First-principles data

| crystal | space group | system | functional | remark | result |
|---|---|---|---|---|---|
| aqueous cleavage of the Si-H bond of Si(SiH3)3-H (a cluster model of silicon) by HF with H3O⁺ | - | 3 more waters included explicitly, 1 mol dm⁻³ etchant with its components already associated, proceeds directly with no adduct | ωB97M-V/SMD//B3LYP-D4 | this method missed its lab check | Gibbs free energy of activation ΔG‡ at 25 °C for the greatest climb from the reactants or any previously reached minimum 113.8 kJ/mol; log10 k (Eyring, per bond, k in s⁻¹, 25 °C, 1 M preassociated etchant) -7.1 |
| amorphous HfO2 surface with an OH density of 6.7 nm⁻² | - | reaction O-H* + HfCp(NMe2)3 → O-Hf(C5H5)(NMe2)2* + HNMe2 (HfCp(NMe2)3 = (cyclopentadienyl)tris(dimethylamido)hafnium) at a full inhibitor layer of hexanethiol (bound by HexSH + OH* → C6H13S* + H2O; 4.2 per nm²), at a gas pressure of 10 Pa, in a 1.19 nm² simulation cell | transition-state theory on HSE06-D3(BJ)//r²SCAN+rVV10 | not checked against measurements; from a constrained structure, not a true saddle; one patch of a glass that a learned potential made; with estimated vibrations | lg(k/s⁻¹) for the reaction starting from the adsorbed state, 250 °C -39.9 |
| CH3C(CH2)(CH3)N(a) → CH3C(CH3)N(a) + CH2(a) on the tungsten (110) surface | - | - | rev-vdW-DF2 | this method missed its lab check | activation energy from the adsorbed reactant 0.55 eV |
| germanium-doped tetragonal-phase ZrO2 (P42/nmc), doping level 6.25% of cation sites | - | in-plane cell vectors of the polar phase's (001) plane scaled by -1% biaxial strain, own orientation of lowest energy, one special quasi-random Zr30Ge2O64 cell | r²SCAN+rVV10 | - | average volume per cation 33.31 Å³; average in-plane normal stress, (σ1 + σ2)/2, tension positive -2.4 GPa |
| NO-covered Al/Co-terminated CoAl(110) | - | cell cross-section 0.91 nm^2 | rev-vdW-DF2 | - | electron work function at a surface coverage of 15.4 nm⁻² 6.31 eV; average Bader charge per adsorbate at a coverage of 15.4 nm⁻² -0.61 e; electron work function at a surface coverage of 17.6 nm⁻² 6.41 eV; average Bader charge per adsorbate at a coverage of 17.6 nm⁻² -0.62 e |
| Lu5In3 | P63/mcm | r2SCAN-relaxed structure | LAK + Boltzmann transport with a constant mean free path | not checked against measurements; a lower, magnetic state may exist | orbital contribution to the transverse MR ratio (3-axis avg., B·λ = 100 T·nm) 4.0 %; orbital contribution to the transverse MR ratio (3-axis avg., B·λ = 1000 T·nm) 95 %; orbital Δρ/ρ (B ∥ I, three-axis average, Bℓ = 100 T nm) 1.8 %; orbital Δρ/ρ (B ∥ I, three-axis average, Bℓ = 1000 T nm) 27 % |
| a-InGaZnO (In:Ga:Zn = 5:1:3) | - | O atom (bonded to 1 In, 1 Ga and 1 Zn at 1.85 to 2.13 Å), quenched, defect-free, sample ID 1 | HSE06 on r²SCAN geometries | such values missed their lab check; a learned potential made the glass | electric quadrupole coupling constant C_Q of the O-17 nucleus 4.60 MHz |
| bare MgO(100) surface | - | top Mg atom (originally bonded to 5 O) carrying 2 OCH3 (the surface has 2 H on its O atoms), 1.41 nm^2 surface supercell | r²SCAN+rVV10 | a state may be metastable | atomic charge of Mg from Bader analysis 1.74 e; overall QTAIM (Bader) charge of the ligands -1.71 e; outward relaxation of the Mg atom 1.12 Å; d_min(Mg–surface) 1.98 Å; number of bonds anchoring the magnesium atom to the surface that remain 2 |
| a-InGaZnO (In:Ga:Zn = 2:3:1) | - | Ga atom (bonded to 4 O at 1.82 to 1.88 Å) (the higher in coupling of 2 such), quenched, defect-free, sample ID 1 | LAK on r²SCAN geometries | such values missed their lab check; a learned potential made the glass; the sign means little, as η is near 1 | quadrupole interaction constant C_Q of the ⁷¹Ga nucleus 14.7 MHz |
| oxygen vacancy (V_O) close to the interface between amorphous Al2O3 and amorphous In3GaZn2O8 | - | layer: amorphous Al2O3, distance from interface 2: 1.4 Å, bonded atoms: 3 Al, Fermi level: VBM of a-In3GaZn2O8, reference: O2 molecules | HSE06 | one site in one model; includes a wider rearrangement of the stack; not converged with the cell's size; not checked against measurements | defect formation energy in charge state +1 3.75 eV |
| gas-phase reaction SnMe3(OiPr) → SnHMe3 + Me2CO | - | - | ωB97M(2)//PBE0-D3(BJ) | not checked against measurements | ΔH‡_298K for a single step 199.2 kJ/mol |
| amorphous In-Al-O (In:Al = 2:1) | - | - | HISS | a learned potential made the glass; not checked against measurements; larger cells give narrower gaps | calculated electronic band gap, tail states included 3.61 eV |
| atomic B on the Pt(111) surface | - | 2.1 B atoms/nm², most stable site | rev-vdW-DF2 | - | smallest of the three boron vibration frequencies in the rigid-lattice approximation 523 cm⁻¹; median of the three boron vibration frequencies in the rigid-lattice approximation 525 cm⁻¹; highest of the three B normal-mode frequencies in a rigid host 552 cm⁻¹ |
| LiPt7 | Fm-3m | - | r²SCAN + SOC + Boltzmann transport | the same calculation in r2SCAN missed its lab check | electron-phonon resistivity ρe-ph at T = 295 K 14.9 micro-ohm cm; electron-phonon resistivity ρe-ph at T = 373 K 18.9 micro-ohm cm; electron-phonon resistivity ρe-ph at T = 673 K 32.8 micro-ohm cm |
| near-interface C dangling bond backed by three Si, SiO2 on the polar faces of 4H-SiC, model 2 | - | interface 2 (SiO2 on the carbon face, (000-1), of 4H-SiC), 0.9 Å into the 4H-SiC | TASK | one site in one model; the same calculation in HSE06 failed its lab check | trap energy ET − EV for the 0/-1 transition, with EV of 4H-SiC 1.36 eV |
| Ge_Ga-H complex near the a-HfO2/a-InGa3Zn2O8 interface | - | distance from interface 1 into the amorphous InGa3Zn2O8: 3.3 Å | r2SCAN | one site in one model; this method missed its lab check | d(O-H), q = +2 0.982 Å; oxygen–hydrogen harmonic stretching wavenumber, charge state +2 3442 cm⁻¹; anharmonic O-H stretch LVM frequency, charge state +2 3189 cm⁻¹; harmonic O-D bond-stretching wavenumber, charge state q = +2 2506 cm⁻¹; anharmonic O-deuterium stretching vibrational frequency in the +2 charge state 2373 cm⁻¹ |
| amorphous InGaZnO4 (cooled at 270 K/ps) | - | Ga atom (bonded to 5 O; 3.22 Å from the defect) at interstitial H (charge -1; as a hydroxyl; nearest metals Ga at 2.4 Å, In at 2.6 Å, In at 2.6 Å, Zn at 3.0 Å and Ga at 3.2 Å) | r2SCAN | not checked against measurements; a learned potential made the glass; it may ionize in a larger cell; metals trap two of the electrons, and in HSE06 such forms are almost never as stable as charge +1; includes a lasting rearrangement of the glass; without the cell's charged background, about 0.2 eV higher per unit of positive charge; with the core hole its sign may differ | initial-state chemical shift of the Ga 1s binding energy from its mean in the defect-free film -0.26 eV; defect-induced initial-state shift in the Ga 1s binding energy of the same atom 0.21 eV |
| the gas-phase dissociation SiH(OMe) → Si(OMe) + H | - | - | r²SCAN-D4//ωB97X-D3(BJ) | not checked against measurements | energy required to break the bond at T = 0 K 3.03 eV |
| amorphous In-Ga-Zn oxide (In:Ga:Zn = 5:1:6) | - | O atom (bonded to 2 In and 2 Zn; 2.82 Å from the defect) at an O vacancy holding one H (charge +1; as H on metal; the missing O was bonded to 3 In; nearest metals In at 2.1 Å, In at 2.3 Å, In at 2.6 Å, In at 2.9 Å and In at 3.3 Å) | r2SCAN | such values missed their lab check; a learned potential made the glass | electric quadrupole coupling constant C_Q of the O-17 nucleus -1.80 MHz; electric field gradient asymmetry parameter 0.44 |
| H-covered Si(001)-2×1 with unrebonded SB steps | - | reaction SnCl4(g) + H* → SnCl3* + HCl(g) (exchange with a surface group; the two bonds swap partners) at a surface Si atom at a step's edge, 4.73 nm² cell | HSE06-D3(BJ)//r²SCAN+rVV10 with a CCSD(T) cluster correction | not checked against measurements | activation barrier from the adsorbed state 1.99 eV; apparent barrier referenced to separated reactants 1.52 eV; reverse barrier from the adsorbed products 1.94 eV; ΔE‡_overall, largest rise from any state to a subsequent one, desorption step included 1.99 eV |
| non-crystalline sp² BN | - | reaction B-N + H2 → B-H + H-N of one molecule with one B-N bond, a single typical 1.46 Å bond between the attacked B (bound to 3 N) and the leaving N (bound to 3 B, angles to the bond 119° and 129°) | PBE0-D3(BJ) on r²SCAN+rVV10 geometries | the same calculation in r2SCAN+rVV10 missed its lab check on reaction energies; the glass is a bond-switching model; the attacked bond doesn't fully break | net reaction energy E_rxn (reference: molecule in vacuum and empty glass matrix, negative values favorable) 0.69 eV |
| gaseous N,N'-diisopropylacetamidine (HiPr-amd) | - | C atom (bonded to 2 N and C), free gas-phase molecule | r²SCAN+rVV10 | - | shortest C-N bond distance 1.28 Å; longest C-N bond distance 1.37 Å; C–C bond length 1.51 Å |
| single La impurity atom in glassy SiOₓ with x = 1.5 | - | in charge state +3, EF = (E_VBM + E_CBM)/2, averaged over the most favourable site per cell | PBEsol on r²SCAN geometries | not checked against measurements; the glass is a bond-switching model; the glass settled further in some cells | solution energy with respect to elemental bulk La 2.14 eV; dissolution energy with respect to a free La atom -2.60 eV |
| bare TiN(100) surface | - | ordered monolayer of the phosphonic acid C6H7O3P (R-PO(OH)2 → RPO3* + H2, R = phenyl), grafting density 3.74 molecules/nm², 1 per simulation cell | optB88-vdW on rev-vdW-DF2 geometries | not checked against measurements | SAM formation energy per molecule vs the unfunctionalized surface and gas-phase precursor (negative if exothermic) -3.38 eV |
| (110)-oriented SrTiO3/BaTiO3 perovskite superlattice | - | 1 and 1 cation planes in turn, stress-free, space group Pm, pseudocubic axes a ≤ b | LDA | the same calculation in PBEsol on the r2SCAN+rVV10 structure missed its lab check | ion-clamped dielectric constant in the a direction 6.28; b-axis optical permittivity 6.28; high-frequency dielectric constant along c 6.44 |
| rock salt-type AlN:Ca,Zr (12.5% Ca, 12.5% Zr, relative to all cations) | - | fully relaxed Al36Ca6Zr6N48 supercell, one special quasi-random structure | r2SCAN | not checked against measurements | a lattice parameter 4.259 Å |
| RuAl | Pm-3m | (3 -1 1) facet, unreconstructed, vicinal to Al-ended (100), third lowest-energy edge termination in PBEsol at midway chemical potentials, whose least coordinated atom is Al with 7 neighbours, with 1 fewer Al atom per period than the crystal and its terraces would have | RPBE on rescaled PBEsol geometries | not checked against measurements | E_surf (chemical potentials midway between the pure elements' limits) 2.09 J m⁻² |
| an isolated pair of neutral Ca and Os atoms | - | lowest electronic state found, relative to the separate atoms | scalar-relativistic CCSD(T) | not checked against measurements; lacks spin-orbit coupling, which matters here | two-body interaction energy at 1 Å separation 138.8 eV; two-body interaction energy at 1.1 Å separation 86.35 eV; two-body interaction energy at 1.2 Å separation 53.89 eV; two-body interaction energy at 1.3 Å separation 33.28 eV; two-body interaction energy at 1.4 Å separation 20.16 eV; two-body interaction energy at 1.5 Å separation 11.99 eV |
| clean (110) surface of molybdenum | - | reaction Mo-[C3H7Si]* + MoCl5 → Mo-MoCl4* + [C3H7Si]Cl at a full inhibitor layer of trichloro(propyl)silane (bound by Si(nPr)Cl3 → SiC3H7* + 3 Cl*; 2.0 per nm²), at a gas pressure of 10 Pa, in a 1.54 nm² simulation cell | transition-state theory on optB88-vdW//r²SCAN+rVV10 | not checked against measurements; a higher saddle may lie on the way; from a constrained structure, not a true saddle; other bonds change too; the product can fall back, so it assumes a further step that takes 1 s; with estimated vibrations | lg(r_net / s⁻¹) per site, competing pathways excluded, T = 250 °C -0.8; lg(r_net / s⁻¹) per site, competing pathways excluded, T = 400 °C 1.1; lg(r_net / s⁻¹) per site, competing pathways excluded, T = 550 °C 0.8 |
| a-InGaZnO (In:Ga:Zn = 2:2:1) | - | In atom (neighbours O at 2.07, 2.08, 2.11, 2.22, 2.34 and 2.62 Å; nearest metal In at 3.24 Å), quenched, defect-free, sample ID 4 | r2SCAN | not checked against measurements; a learned potential made the glass | initial-state chemical shift of the In 1s binding energy from its mean in the defect-free film 0.16 eV |
| an isolated pair of neutral Be and Cl atoms | - | lowest electronic state found, relative to the separate atoms | scalar-relativistic PBE0 | not checked against measurements | two-body interaction energy at 1.3 Å separation 1.260 eV; two-body interaction energy at 1.4 Å separation -1.367 eV; two-body interaction energy at 1.5 Å separation -2.930 eV |
| amorphous In-Ga-Zn oxide (In:Ga:Zn = 2:1:2) | - | O atom (bonded to 1 In, 1 Ga and 2 Zn at 1.84 to 2.34 Å), defect-free, quenched sample 3 | r²SCAN with semicore states | such values missed their lab check; a learned potential made the glass | electric quadrupole coupling constant C_Q of the O-17 nucleus 3.92 MHz |